DFT results

PbTi₅ [Cmmm] / PET-OMat-S (machine-learned potential) / V/N: 18.4 Å^3/atom
NiCoCr₆Nb₂Ti₂ [P2/m] / DFT-HSE06 / calculated energy band gap: 0.00 eV
GdF₃ [P6₃/m] / PET-OMat-S+D3(BJ) (machine-learned potential) / bulk modulus B: 62 GPa
NbTa5Mo6 [Immm] / DFT-r2SCAN / V/N: 16.6 Å^3/atom